Calculated properties

[LDA] wurtzite ZnSe (space group P63mc, No. 186): calculated band-gap energy = 1.33 eV; vs lab value: band gap 2.83 eV (wurtzite)
[HSE06@PBE] ordered Na1.5Li1.5Bi (space group P3m1, No. 156), fixed Na3Li3Sb2 cell: calculated band-gap energy = 0.76 eV
[HSE06@PBE] GaN (space group Fmm2, No. 42): calculated band-gap energy = 1.89 eV; vs lab value: GaN (2H, P63mc): band gap 3.4 eV
[PW91] Be4CdS5 (space group R3m, No. 160): calculated band-gap energy = 1.86 eV
[GW (G0W0@PBE)] BaSnO2 (space group P4mm): calculated band-gap energy = 1.69 eV
[HSE06@PBE] wurtzite SiC, (0001) in-plane biaxial strain of +2%: calculated band-gap energy = 3.34 eV; vs lab value: unstrained SiC (2H, P63mc): band gap 3.3 eV
[PBE0] ZnTe (space group P6222, No. 180): calculated band-gap energy = 1.77 eV; vs lab value: ZnTe (sphalerite, F-43m): band gap 2.25 eV (at Γ)
[LDA] Sr2ZrHfO6 (space group Pmm2): calculated band-gap energy = 3.44 eV
[PBEsol] InCuO2 (space group P63/mmc, No. 194), fixed CuScO2 cell: calculated band-gap energy = 0.70 eV
[PBE0] GaBNP (space group P3m1): calculated band-gap energy = 2.16 eV
[HSE06] ordered WS1.5Se0.5, two-dimensional structure, in-plane uniaxial ε = +1%, ⊥ shortest lattice translation: calculated band-gap energy = 2.39 eV
[HSE06@PBE] AlYO3 (space group R-3c, No. 167): calculated band-gap energy = 7.00 eV
[PBEsol0] CuAgSe (space group Cmcm, No. 63), sheared by +3.6% between the [001] and [100] axes: calculated band-gap energy = 1.27 eV
[LAK] AlZr4N3 (space group P63/mmc, No. 194): calculated band-gap energy = 0.00 eV
[PBE] Cr2LaKO6 (space group P4/mmm, No. 123), P = 4 GPa: calculated band-gap energy = 0.00 eV
[PBEsol] AgNi2Mn3P3 (space group Amm2, No. 38), (001) in-plane biaxial strain of -1.6%: calculated band-gap energy = 0.00 eV